crystal; space group; functional; zz component of the Hf electric-field-gradient tensor in its principal axis system [×10²¹ V/m²]; quadrupole asymmetry parameter for hafnium; Hf quadrupolar coupling magnitude [MHz]; position of the highest-frequency peak in the hafnium NQR spectrum [MHz]; zz component of the Fe electric-field-gradient tensor in its principal axis system [×10²¹ V/m²]; quadrupole asymmetry parameter for iron
HfFeAl; Imma, orthorhombic; r2SCAN; 4.15; 0.61; 338; 69.6; -2.60; 0.17